| formula | symmetry | case | method | surface formation energy [J m⁻²] |
|---|---|---|---|---|
| VRu3Si2 | Cmcm | (010) surface | r2SCAN | 1.89 |